crystal; space group; case; functional; result
tetragonal SrNi4SbAs2; P4/mmm; -; HSEsol; electronic density of states near the Fermi level (within about 0.4 eV) 0.526 states/eV per atom
Ta4Mo2RuCo; R-3m; neutral Mo-on-Ta antisite (next to 3 Co, 4 Mo and 1 Ru), 32-atom cell; SOGGA; "electronic density of states near the Fermi level (within about 0.4 eV) 0.524 states/eV per atom; spin polarization ratio near the Fermi energy 17.96 %; net spin magnetisation per cell 5.404 μB; largest local spin magnetic moment μ_spin 1.192 μB"
hexagonal Zr4RuAlC2; P-6m2; -; AM05; electronic density of states near the Fermi level (within about 0.4 eV) 0.567 states/eV per atom
hexagonal TaIrAl; P-62m; Al_Ta^{0} defect, 27-atom cell; r2SCAN meta-GGA; electronic density of states near the Fermi level (within about 0.4 eV) 0.393 states/eV per atom
tetragonal Fe3IrAl4; P4/mmm; -; DFT (PBEsol); "electronic density of states near the Fermi level (within about 0.4 eV) 0.895 states/eV per atom; spin polarization ratio near the Fermi energy -50.20 %; largest local spin magnetic moment μ_spin 0.791 μB"
LuRh2 Laves phase; -; -; optB88-vdW; electronic density of states near the Fermi level (within about 0.4 eV) 0.721 states/eV per atom
orthorhombic Ag13In3; Amm2; In_Ag^{0} defect (site 4 of 7), 32-atom cell; OFR2; electronic density of states near the Fermi level (within about 0.4 eV) 0.275 states/eV per atom
tetragonal HfTa2MoC4; I-4m2; -; HSE06 hybrid DFT; "electronic density of states near the Fermi level (within about 0.4 eV) 0.296 states/eV per atom; G_VRH 220.9 GPa; Young's modulus E in the Hill approximation 540.4 GPa; C11 698.1 GPa; C12 147.1 GPa; C13 132.1 GPa"
tetragonal MgYSn2; P4/mmm; -; DFT (PBEsol); electronic density of states near the Fermi level (within about 0.4 eV) 0.493 states/eV per atom
tetragonal Rh3Cu; I4/mmm; Li_Cu defect, 1 in 8; DFT (PBEsol); electronic density of states near the Fermi level (within about 0.4 eV) 1.151 states/eV per atom
V7Rh; Im-3m; Ru substituting for Rh, 1 in 4; DFT (PBEsol); electronic density of states near the Fermi level (within about 0.4 eV) 1.231 states/eV per atom
orthorhombic AgS2; Fmmm; Cu_Ag defect, 1 in 10; r2SCAN meta-GGA; electronic density of states near the Fermi level (within about 0.4 eV) 0.147 states/eV per atom